hydroxylated (101) face of α-cristobalite (SiO₂) bearing 4.9 Q³ silanols per nm², etch step (*CH2)(*O)2SiF + HF(g) + NH3(g) → (*CH2)(*O)SiF2 + *OH + NH3(g) (HF breaking the Si-O back bond, with NH3 as the proton's relay; CH2 in place of one of the site's O neighbours), computational cell spanning 1.63 nm² in the surface plane by r²SCAN+rVV10 → highest occupied level of the slab (before the step, relative to vacuum) -8.19 eV, lowest unoccupied level of the slab (before the step, relative to vacuum) -1.49 eV, highest occupied level of the slab (after the step, with any gaseous product gone, relative to vacuum) -7.97 eV, lowest unoccupied level of the slab (after the step, with any gaseous product gone, relative to vacuum) -1.47 eV
2×1-reconstructed silicon (100) surface with each dimer capped by one OH and one H, every OH at the same end along the row, reaction O-H* + ZrCl4 → O-ZrCl3* + HCl (first ligand exchange), calculated in a cell of 1.18 square nanometers by r²SCAN+rVV10 (remark: its k-points omit Γ, so the gap may be too wide) → highest occupied level of the slab (before the step, relative to vacuum) -4.94 eV, lowest unoccupied level of the slab (before the step, relative to vacuum) -3.39 eV, highest occupied level of the slab (after the step, with any gaseous product gone, relative to vacuum) -5.98 eV